{"compound": "Ag2CdSiSe4", "space_group": "I-42m", "system": "ε_[001] = -1%, uniaxial", "method": "SevenNet-l3i5+D3(BJ) (machine-learned potential)", "lowest zone-center optical phonon frequency (negative if imaginary) [1/cm]": 19.25}
{"compound": "MoNi3", "space_group": "Pmmm", "method": "r2SCAN+rVV10", "ΔE_f [eV per atom]": 0.0}